PBEsol predicts that Pt(111) under 1.5% of biaxial tension has a d-band centre of top-layer Pt relative to the Fermi level of -2.26 eV.